First-principles data

* MnBiLiCl₆ (space group P-31c, trigonal): HSE06 hybrid DFT theoretical Eg 4.63 eV
* Ti₂Te (space group Cmcm, orthorhombic): r2SCAN meta-GGA resistivity × MFP, worst axis 19.1 ×10⁻¹⁶ Ω m²